Na$_{2}$FeAtO$_{6}$ in P2$_{1}$/c
functional: r2SCAN+U
mean Bader basin volume V$_{Bader}$ of Na: 7.8 Å3
mean Bader basin volume V$_{Bader}$ of Fe: 7.5 Å3
mean Bader basin volume V$_{Bader}$ of At: 11.4 Å3
mean Bader basin volume V$_{Bader}$ of O: 13.7 Å3

Sr$_{4}$CaMg in C2/c
functional: r²SCAN
average volume per atom: 50.1 Å³ per atom

C$_{4}$H$_{4}$CdN$_{10}$ in Pbcn
functional: r2SCAN+rVV10
electron DOS mass m$_{de}$: 3.5 m₀
electron effective density of states (Nc) at room temperature: 1.6e+20 per cm³
energy distance from the lowest conduction band to the next: 0.00 eV
hole mass: 4.4 m₀
m$_{h}$* (DOS): 4.6 m₀
N$_{V}$ (300 K): 2.4e+20 per cm³

Pr$_{2}$Ru$_{2}$O$_{7}$ in Fd$\bar{3}$m
functional: r²SCAN
electron DOS mass m$_{de}$: 1.3 m₀
electron effective density of states (Nc) at room temperature: 3.5e+19 per cm³
ΔE to next CB (same spin): 0.20 eV
hole mass: 7.3 m₀
m$_{h}$* (DOS): 6.4 m₀
N$_{V}$ (300 K): 4e+20 per cm³